| Formula | Case | Theory | Remark | Result |
|---|---|---|---|---|
| clean Si(001)-(2×1) with a single subsurface P dopant atom just under the site | reaction BH3(g) → BH2* + H* (dissociative adsorption) at the two atoms of one dimer (bare Si and bare Si), A = 2.36 nm² per surface cell | r²SCAN+rVV10 | this method missed its lab check on barriers; a higher saddle may lie on the way; the saddle covers only a later part of the step; the saddle covers only part of the step | reverse activation energy 0.07 eV |
| fully hydrogen-covered diamond(111), a single H on each outermost C | etch step (*C)2CH2 + H(g) → (*C)CH3 + *C• (H• breaking the C-C back bond; once the site has reacted with 1 H2), surface area of 0.88 nm² per cell | HSE06-D3(BJ)//r²SCAN+rVV10 | this method missed its lab check on barriers; its electronic state is in doubt; semilocal DFT tends to lower or remove radicals' barriers | reverse activation energy 2.28 eV |
| O monovacancy near the interface of HfO₂-capped, Ga-terminated GaAs(001) | 0.1 Å into the GaAs from interface 1, the upper cation-terminated (001) face of GaAs against HfO2, total charge 0, reaction: the O vacancy + H2 → 2 H on its cations | RPBE | one path at one site in one model; the products have a lower arrangement; not checked against measurements | reverse activation energy 0.97 eV; ΔE_rxn 0.53 eV |
| (110)-oriented silicon in which every top surface atom carries one H atom | etch step (*Si)Si(OH)3 + HF(g) → *SiH + SiF(OH)3(g) (HF breaking the last Si-Si back bond; once the site has reacted with 2 H2O), simulation cell of 1.25 nm² | HSE06-D3(BJ)//r²SCAN+rVV10 | r2SCAN+rVV10 missed its lab check on barriers; may include the relief of strain in an etched pit | transition-state energy relative to the adsorbed products 4.19 eV |
| an O vacancy near the interface of Si4O5N2 on Si(001) | 0.8 Å into the amorphous Si4O5N2 from interface 1, total charge 0, reaction: among the atoms of Si-Si + HF, a step that breaks F-H and forms Si-F and Si-H | hybrid DFT (HSE06) | one path at one site in one model; a more direct path may be much lower; an end point may not be fully relaxed; may include a change elsewhere in the stack; more than one step, with one saddle converged; the products have a lower arrangement; not checked against measurements | reverse activation energy 3.14 eV |
| monoclinic ZrO₂(1̄11) fluorinated to 18.0 F nm⁻² | etch step HBr(g) → Br (on 1 Zr) + H (on 1 O), with the surface's Zr-F and Zr-F formed, and O-Zr and Zr-F parted (HBr splitting its H-Br bond, starting over Zr and O), simulation cell of 1.33 nm² | r²SCAN+rVV10 | not checked against measurements; a higher saddle may lie on the way; a lower path may exist; the saddle covers only a later part of the step; the saddle covers only part of the step; the surface is metastable, as it has a lower form | reverse activation energy 0.10 eV |
| chlorine-terminated m-HfO₂(1̄11) with a Cl surface density of 9.2 nm⁻² | ligand transfer Cl* + SiI(CH3)3 → I* + SiCl(CH3)3, which hands I to a top Hf atom (originally bonded to 4 O and 3 Cl), surface area of 1.31 nm² per cell | RPBE//r²SCAN+rVV10 | r2SCAN+rVV10 missed its lab check on barriers; a far lower form of the product probably exists; a lower path may exist; includes the strain of a crowded layer | reverse barrier height referenced to an intermediate 0.50 eV |
| GaN(0001):Cl (3 Cl per 4 top Ga) | etch step *GaCl + HCl(g) → *GaCl-Cl + H (on 1 N), where Cl is shared with Ga and Ga (HCl splitting its H-Cl bond), 1.05 nm² cell, Ga site starting with 1.94, 1.95 and 1.97 Å bonds to N and one 2.17 Å bond to Cl | rev-vdW-DF2//r²SCAN+rVV10 | not checked against measurements; a higher saddle may lie on the way; a lower path may exist; the polar slab has an unscreened field; the saddle covers only a later part of the step; the saddle covers only part of the step | reverse activation energy 0.98 eV |
| regular Al–O bond, near-interface, SiO₂ on Al₀.₂₅Ga₀.₇₅N polar faces | 0.1 Å into the amorphous SiO2 from interface 1, the metal face, (0001), of Al0.25Ga0.75N against SiO2, total charge 0, reaction: Al-O + H2 → Al-H + H-O | RPBE | one path at one site in one model; not checked against measurements | reverse activation energy 0.04 eV |
| bare AlN(10-10) | etch step *AlCl2 + Cl2(g) → *AlCl2-Cl + Cl (on 1 Al and 1 N), where Cl is shared with Al (Cl2 splitting its Cl-Cl bond; once the site has reacted with 2 Cl2), 0.93 nm² cell | RPBE//r²SCAN+rVV10 | not checked against measurements; a barrierless path may exist; a higher saddle may lie on the way; a lower path may exist; other bonds change too; the product is barely a minimum; the product isn't quite the equation's; the saddle covers only a later part of the step; the saddle covers only part of the step | reverse activation energy 0.00 eV |
| SiO₂ on biaxially strained Si₀.₇₅Ge₀.₂₅(001) (in-plane lattice constant of Si) | Si dangling bond (backed by two Si and one Ge, a centre of the Pb family) near the interface, 0.9 Å into the Si0.75Ge0.25 from interface 1, total charge 0, reaction: Si-F + H2O → Si-OH + HF | RPBE | one path at one site in one model; not checked against measurements | reverse activation energy 0.83 eV |
| Ge(111) with a full layer of F, one on each top Ge atom | etch step (*Ge)2GeF2 + Cl2(g) → (*Ge)GeClF2 + *GeCl (Cl2 breaking the Ge-Ge back bond; once the site has reacted with 1 F2), surface area of 1.25 nm² per cell | RPBE//r²SCAN+rVV10 | r2SCAN+rVV10 missed its lab check on barriers; a lower path may exist; an adsorbed atom starts beneath the surface; other bonds change too | reverse activation energy 1.77 eV |